Within DD-RSH-CAM, triclinic Ge2 H3 K1 O5 in P1, No. 1 is found to have a calculated minimum direct energy gap of 5.638 eV.
Within TASK, monoclinic Cd1 S1 Se2 Te3 Zn5 in Cm, No. 8 is found to have a calculated bandgap energy of 2.08 eV.